At the r2SCAN+rVV10 level, GeSb₄Se₄ [P-3m1] shows a bulk elastic modulus of 36 GPa.

According to DFT (r2SCAN), RhPdAs [P-62m] has a bulk elastic modulus of 190 GPa.